crystal	symmetry	case	theory	remark	result
InGa5PAs5	P2, monoclinic	selenium-for-arsenic substitution (Se_{As}) (site 3 of 3), substituted fraction x = 1/10	r2SCAN meta-GGA	doubtful	substitution energy 0.47 eV
MgZn2N2 (magnesium zinc nitride)	P-3m1, trigonal	(10-11)-oriented surface, 10.2 Å thick film	PBEsol+D3	-	electron affinity 3.27 eV
Ba2UMnS5O	I4mm, tetragonal	-	DFT (PBEsol)	-	volume 22.3 Å³ per atom
NbMo3Se8	P-6m2	-	rev-vdW-DF2	-	density of states within about 0.4 eV of the Fermi level 0.251 states/eV per atom
Ca5Pd2Ge	Fmmm	neutral Pd vacancy (site 2 of 2), 32-atom cell	r2SCAN meta-GGA	-	density of states within about 0.4 eV of the Fermi level 0.538 states/eV per atom
Ge2S3Te	-	freestanding sheet	r2SCAN meta-GGA	-	density of states within about 0.4 eV of the Fermi level 0.200 states/eV per atom
V7W2Mo2	C2/m	(100) surface, 10.8 Å film	r²SCAN+SOC	doubtful: it includes the strain energy of another functional's geometry	surface energy 3.24 J/m²
PtCu3 intermetallic	P6_3/mmc, hexagonal	(0001)-oriented surface, 6.3 Å thick film	TM	doubtful: it includes the strain energy of another functional's geometry	surface energy 1.95 J/m²
Pd6AgSb (palladium silver antimonide)	P4/mmm, tetragonal	neutral vacant silver site (Va_{Ag}), 32-atom supercell, referenced to the pure elements	r²SCAN+rVV10	doubtful: it includes the strain energy of another functional's geometry	formation energy 1.76 eV
Mg4Ni5Sn6 intermetallic	Cm, monoclinic	-	DFT (PBEsol)	-	density of states within about 0.4 eV of the Fermi level 0.467 states/eV per atom
Ti3WCo2 intermetallic	P4/mmm, tetragonal	-	EAM (force field)	-	shear modulus (Hill average) 54.88 GPa; Young's modulus (Hill average) 147.0 GPa; elastic constant C11 191.8 GPa; elastic constant C12 130.7 GPa; elastic constant C13 137.2 GPa; elastic constant C33 176.0 GPa
Rh7Pt	Fm-3m	Co substituting for Pt, 1 in 4	r2SCAN meta-GGA	doubtful	net spin moment of the cell 2.728 μB